Computed values

| formula | space group | functional | result |
|---|---|---|---|
| GeAs₂O₇ | P1̄, no. 2 | r2SCAN+rVV10 | energy separation to the next conduction band at the CBM 1.01 eV; minimum VB1–VB2 splitting over states near the VBM 0.00 eV; lowest hole effective mass in any crystal direction 3.75 m₀; hole effective mass in the heaviest direction 41.5 m₀; magnitude of the exchange splitting of the valence band edge 0.00 eV; splitting between the top two valence bands at the VBM 0.06 eV |
| Li₂CdCl₄ | Fd3̄m, no. 227 | r2SCAN+rVV10 | energy separation to the next conduction band at the CBM 0.59 eV; minimum VB1–VB2 splitting over states near the VBM 0.00 eV; lowest hole effective mass in any crystal direction 2.02 m₀; hole effective mass in the heaviest direction 2.02 m₀; magnitude of the exchange splitting of the valence band edge 0.00 eV; splitting between the top two valence bands at the VBM 0.07 eV |
| Be₆HgH₁₂ | R3̄, no. 148 | r2SCAN+rVV10 | energy separation to the next conduction band at the CBM 1.12 eV; minimum VB1–VB2 splitting over states near the VBM 1.75 eV; lowest hole effective mass in any crystal direction 2.20 m₀; hole effective mass in the heaviest direction 3.72 m₀; magnitude of the exchange splitting of the valence band edge 0.00 eV; splitting between the top two valence bands at the VBM 2.23 eV |
| barium metasilicate | P6₃/mmc, no. 194 | DFT-r2SCAN | energy separation to the next conduction band at the CBM 0.00 eV; minimum VB1–VB2 splitting over states near the VBM 0.63 eV; lowest hole effective mass in any crystal direction 2.16 m₀; hole effective mass in the heaviest direction 3.97 m₀; magnitude of the exchange splitting of the valence band edge 0.00 eV; splitting between the top two valence bands at the VBM 0.79 eV |
| ZnBeO₂ | Pna2₁, no. 33 | DFT-r2SCAN | energy separation to the next conduction band at the CBM 3.62 eV; minimum VB1–VB2 splitting over states near the VBM 0.01 eV; lowest hole effective mass in any crystal direction 1.45 m₀; hole effective mass in the heaviest direction 3.76 m₀; magnitude of the exchange splitting of the valence band edge 0.00 eV; splitting between the top two valence bands at the VBM 0.05 eV |
| wurtzite-stannite Cu₂MgSiS₄ | - | DFT-r2SCAN | energy separation to the next conduction band at the CBM 0.52 eV; minimum VB1–VB2 splitting over states near the VBM 0.10 eV; lowest hole effective mass in any crystal direction 0.62 m₀; hole effective mass in the heaviest direction 4.00 m₀; magnitude of the exchange splitting of the valence band edge 0.00 eV; splitting between the top two valence bands at the VBM 0.14 eV |
| Y₂AuAlO₅ | P6̄m2, no. 187 | DFT-r2SCAN | energy separation to the next conduction band at the CBM 1.34 eV; minimum VB1–VB2 splitting over states near the VBM 0.61 eV; lowest hole effective mass in any crystal direction 0.80 m₀; magnitude of the exchange splitting of the valence band edge 0.00 eV; splitting between the top two valence bands at the VBM 0.80 eV |
| SiBAsO₆ | C2, no. 5 | r2SCAN+rVV10 | energy separation to the next conduction band at the CBM 1.37 eV; minimum VB1–VB2 splitting over states near the VBM 0.19 eV; lowest hole effective mass in any crystal direction 4.51 m₀; hole effective mass in the heaviest direction 19.58 m₀; magnitude of the exchange splitting of the valence band edge 0.00 eV; splitting between the top two valence bands at the VBM 0.43 eV |
| scandium tellurate | P321, no. 150 | r2SCAN+rVV10 | energy separation to the next conduction band at the CBM 0.37 eV; minimum VB1–VB2 splitting over states near the VBM 0.00 eV; lowest hole effective mass in any crystal direction 9.84 m₀; hole effective mass in the heaviest direction 11.73 m₀; magnitude of the exchange splitting of the valence band edge 0.00 eV; splitting between the top two valence bands at the VBM 0.14 eV |
| Li2SnTeO6 | Pnn2 | r2SCAN+rVV10 | energy separation to the next conduction band at the CBM 1.76 eV; minimum VB1–VB2 splitting over states near the VBM 0.09 eV; lowest hole effective mass in any crystal direction 1.28 m₀; hole effective mass in the heaviest direction 9.07 m₀; magnitude of the exchange splitting of the valence band edge 0.00 eV; splitting between the top two valence bands at the VBM 0.23 eV |
| AlAsO4 | I41md | r2SCAN+rVV10 | energy separation to the next conduction band at the CBM 2.89 eV; minimum VB1–VB2 splitting over states near the VBM 0.57 eV; lowest hole effective mass in any crystal direction 1.25 m₀; hole effective mass in the heaviest direction 1.93 m₀; magnitude of the exchange splitting of the valence band edge 0.00 eV; splitting between the top two valence bands at the VBM 0.64 eV |
| GaGeO₂(AsO₄) | C2, no. 5 | r2SCAN+rVV10 | energy separation to the next conduction band at the CBM 1.96 eV; minimum VB1–VB2 splitting over states near the VBM 0.04 eV; lowest hole effective mass in any crystal direction 7.02 m₀; hole effective mass in the heaviest direction 43.21 m₀; magnitude of the exchange splitting of the valence band edge 0.00 eV; splitting between the top two valence bands at the VBM 0.18 eV |
| calcium peroxide | Pa3̄, no. 205 | DFT-r2SCAN | energy separation to the next conduction band at the CBM 0.00 eV; minimum VB1–VB2 splitting over states near the VBM 0.00 eV; lowest hole effective mass in any crystal direction 3.05 m₀; hole effective mass in the heaviest direction 3.05 m₀; magnitude of the exchange splitting of the valence band edge 0.00 eV; splitting between the top two valence bands at the VBM 0.00 eV |
| Cd2SiO4 | Fd-3m | r2SCAN+rVV10 | energy separation to the next conduction band at the CBM 2.02 eV; minimum VB1–VB2 splitting over states near the VBM 0.00 eV; lowest hole effective mass in any crystal direction 1.63 m₀; hole effective mass in the heaviest direction 1.63 m₀; magnitude of the exchange splitting of the valence band edge 0.00 eV; splitting between the top two valence bands at the VBM 0.00 eV |
| ZnSiTeO₆ | P4₂nm, no. 102 | DFT-r2SCAN | energy separation to the next conduction band at the CBM 1.39 eV; minimum VB1–VB2 splitting over states near the VBM 0.00 eV; lowest hole effective mass in any crystal direction 1.37 m₀; hole effective mass in the heaviest direction 3.51 m₀; magnitude of the exchange splitting of the valence band edge 0.00 eV; splitting between the top two valence bands at the VBM 0.41 eV |
| InVI3 | P63/mmc | r2SCAN+rVV10 | energy separation to the next conduction band at the CBM 0.00 eV; minimum VB1–VB2 splitting over states near the VBM 0.00 eV; lowest hole effective mass in any crystal direction 2.75 m₀; hole effective mass in the heaviest direction 6.43 m₀; magnitude of the exchange splitting of the valence band edge 0.00 eV; splitting between the top two valence bands at the VBM 0.00 eV |